Calculated properties

When MnPd4 (I4/m) is calculated with r2SCAN meta-GGA, the density is 10.71 g/cm³, the energy above competing phases is 9 meV/atom, the cohesive energy is 4.22 eV/atom and the states at Fermi level is 0.97 per eV per atom.